Simulation summary

At the rMS-RPBEl level, FePt₆Hg in P4/mmm, tetragonal (lattice parameters set to FePt₆Zn values) shows a magnetization M of 0.52 μ_B/atom.
According to GAM, Cd₂PbSiP₄ in I4̄2m, tetragonal (lattice parameters set to Cd₂PbSiAs₄ values) has a near-Fermi-level density of states (DOS, window half-width ≈ 0.2 eV) of 0.235 states/eV per atom.
At the DFT-r2SCAN level, LaScO₂Se in Cmcm, orthorhombic (remark: doubtful) shows a conduction-band effective mass of 0.66 m₀.
At the MN15-L level, HfPtS₃Te in P3m1, trigonal shows an E_onset (α = 10 μm⁻¹) of 1.500 eV, a reflectivity at 589 nm of 37.11 %, an index of refraction at 589 nm of 3.486, an imaginary refractive index (589 nm) of 1.431, an index of refraction at 193 nm of 2.381 and an imaginary refractive index (193 nm) of 1.744.